Calculated properties

HfZr2Cu in P4/mmm was studied in mBEEF, where its average DOS within approximately ±0.2 eV of the Fermi level equals 0.784 states/eV per atom and its mean Fermi velocity ⟨v_F⟩ equals 2.863 10⁵ m/s.

The (001) surface of W3GaAl3Ge2 in C2 (6.7 Å film) was studied in r²SCAN, where its average DOS within approximately ±0.2 eV of the Fermi level equals 0.559 states/eV per atom.

Within r²SCAN+SOC, Sc4HfCu5 in P4/mmm is found to have an average DOS within approximately ±0.2 eV of the Fermi level of 0.772 states/eV per atom.

A thin film exposing the (110) face of Ta3In (about 7 Å thick, with Mg for the outermost In) was studied in HSE06, where its average DOS within approximately ±0.2 eV of the Fermi level equals 0.738 states/eV per atom.

Within PBEsol, the (010) surface of TaNbNi in Fddd (8.4 Å film) is found to have an average DOS within approximately ±0.2 eV of the Fermi level of 1.083 states/eV per atom.

The (11-20) surface of YPt2Al in R-3m (6.5 Å film) was studied in PBEsol, where its average DOS within approximately ±0.2 eV of the Fermi level equals 0.494 states/eV per atom.

The (10-11) surface of Mg2ScPd2 in P-3m1 (12.7 Å film) was studied in r²SCAN, where its average DOS within approximately ±0.2 eV of the Fermi level equals 0.549 states/eV per atom.

Within r²SCAN, a thin film exposing the (10-10) face of Sr6Pt2Pd (about 13 Å thick (on the ordered crystal's own axes)) (remark: doubtful) is found to have an average DOS within approximately ±0.2 eV of the Fermi level of 0.415 states/eV per atom.

Within PBEsol, the (11-20) surface of La2AgSi3 in P-6m2 (4.2 Å film) is found to have an average DOS within approximately ±0.2 eV of the Fermi level of 0.586 states/eV per atom.

Within GAM, a (100) film of Y2Au2Pb (about 8 Å thick, with Cd for the outermost Au) is found to have an average DOS within approximately ±0.2 eV of the Fermi level of 0.749 states/eV per atom.

The (110) surface of rutile MoO2 in P42/mnm (10.4 Å film) was studied in HISS, where its average DOS within approximately ±0.2 eV of the Fermi level equals 0.309 states/eV per atom.

The (100) surface of MgRh2Ni in I-4m2 (5.6 Å film) was studied in r²SCAN+rVV10 (remark: doubtful), where its average DOS within approximately ±0.2 eV of the Fermi level equals 1.286 states/eV per atom.